When an O atom (bonded to 2 In and 2 Ga; 3.85 Å from the defect) at an O vacancy (charge +2; the missing O was bonded to 4 In; nearest metals In at 2.3 Å, In at 2.3 Å, In at 2.5 Å, In at 2.6 Å and Ga at 3.7 Å) in amorphous In-Ga-Zn oxide (In:Ga:Zn = 4:1:1) is calculated with LAK on r2SCAN geometries (remark: such values missed their lab check; a learned potential made the glass; the sign means little, as η is near 1), the ¹⁷O quadrupolar coupling constant C_Q is -2.44 MHz.

We ran rev-vdW-DF2//r2SCAN+rVV10 on the reaction O-H* + O-AlEt2* → (O)2AlEt* + C2H6 (later ligand exchange; following O-H* + AlEt3 → O-AlEt2* + C2H6; the grafted Al is bonded to one O and one OH of the surface) on amorphous SiO2 with 4.1 OH/nm² (1.45 nm² cell) (remark: not checked against measurements; one patch of a glass that a learned potential made) and found that its energy change of reaction, final state = separated products is -0.73 eV, its reaction energy to the adsorbed products, before desorption is -1.14 eV and its desorption energy of the volatile product is 0.42 eV.

When a freestanding (110)-oriented tetragonal Hf0.5Zr0.5O2 (P42/nmc) thin film with a thickness of 4 cation layers (indexed on a 3.6 × 3.6 × 5.2 Å cell, Hf and Zr in alternate planes, bare, held to its symmetry) is calculated with one-shot HSE06 on r2SCAN+rVV10 orbitals and geometries (remark: not checked against measurements; keeps its phase only while its symmetry is held), the specific surface energy (mean of both faces) is 2.03 J/m^2 and the energy difference E − E_m (m: bulk monoclinic P21/c phase) is 955.6 meV per cation.

We ran CCSD(T)//ωB97X-D3(BJ) on gaseous Zn(vinyl)2 (name: divinylzinc) (remark: not checked against measurements; the ion is at best metastable) and found that its AEA is -0.34 eV and its anion vertical electron detachment energy (VEDE) is 0.47 eV.

We ran r2SCAN meta-GGA on a Ga atom (bonded to 4 O; 3.99 Å from the defect) at interstitial H (charge +1; as a hydroxyl; nearest metals Ga at 2.2 Å, Zn at 2.3 Å, Zn at 2.4 Å, In at 3.1 Å and Ga at 3.1 Å) in amorphous InGaZnO4 of low density (4.75 g/cm³) (remark: such values missed their lab check; a learned potential made the glass; includes a lasting rearrangement of the glass) and found that its ⁷¹Ga quadrupole coupling C_Q (eQV_zz/h) is -14.8 MHz and its EFG tensor asymmetry is 0.71.

When the gas-phase dissociative ionization e⁻ + ZrF4(SMe2) → ZrF4⁺ + Me2S + 2 e⁻ is calculated with PBE0-D3(BJ)//ωB97X-D3(BJ) (remark: not checked against measurements), the thermochemical reaction threshold ΔE(0 K) is 14.36 eV.

We ran ωB97M-V/C-PCM//B3LYP-D4 on the aqueous reaction Si(NH2)2F-NHSiH3 + H3PO4 + H3O⁺ (Si–N cleavage, silicon nitride cluster model) (3 further explicit waters, etchant at 1 mol/L, its parts already together, associative path) (remark: this method missed its lab check; in ωB97M-V/SMD it lies below a neighboring minimum, so is no barrier from that side) and found that its G_rel of the 1st TS (forming Si–O bond, 25 °C, zero at separated reactants) is -14.9 kJ mol⁻¹ and its Gibbs free energy of TS5 (H transfer) relative to the separated reactants at 25 °C is -123.9 kJ mol⁻¹.

Experimentally, Ta (Im-3m) has a mean surface energy of 2.5 J/m² (solid-vapor, at the melting point). When the (310) surface of tantalum metal in Im-3m, No. 229 (unreconstructed, vicinal to (110)) is calculated with LDA on rescaled PBEsol geometries (remark: not checked against measurements), the specific surface energy is 2.89 J/m^2.

When an adlayer of AlCl on Ni(111) (0.85 nm² cell) is calculated with RPBE//rev-vdW-DF2 (remark: not checked against measurements), the average binding energy per adsorbate at 1.2 per nm², with negative meaning bound is -2.49 eV, the average binding energy per adsorbate at 3.5 per nm², with negative meaning bound is -2.44 eV, the average binding energy per adsorbate at 4.7 per nm², with negative meaning bound is -2.45 eV, the average binding energy per adsorbate at 5.9 per nm², with negative meaning bound is -2.46 eV, the average binding energy per adsorbate at 7.1 per nm², with negative meaning bound is -2.42 eV and the average binding energy per adsorbate at 8.3 per nm², with negative meaning bound is -2.35 eV.

When H_i near the pseudomorphic Si0.75Ge0.25/Si(001) interface (1.3 Å into the Si from interface 1, bonded to 2 Si at charge +1, bonded to 1 Si at charge -1) is calculated with r2SCAN meta-GGA (remark: one site in one model; a metastable level in HSE06; the same calculation in HSE06 missed its lab check), the +1/0 CTL relative to the Si0.75Ge0.25 VBM is 0.37 eV and the 0/-1 CTL relative to the Si0.75Ge0.25 VBM is 0.24 eV.

When an O atom (bonded to 3 In and 1 Ga at 1.84 to 2.27 Å) in amorphous In-Ga-Zn oxide (In:Ga:Zn = 2:2:1) (defect-free, quenched sample 8) is calculated with HSE06 on r2SCAN geometries (remark: such values missed their lab check; a learned potential made the glass), the ¹⁷O quadrupolar coupling constant C_Q is -2.71 MHz.

When polar orthorhombic (Pca21) ZrO2 with Mg on 3.12% of the cation sites and compensating vacancies on 1.56% of the O sites (clamped to the polar phase's (001) plane at -2% biaxial strain, in its own lowest orientation, one quasi-random Zr31MgO63 cell) is calculated with DFT-LDA (remark: not checked against measurements), the ΔE vs. polar Pca21 film is -25.3 meV per formula unit.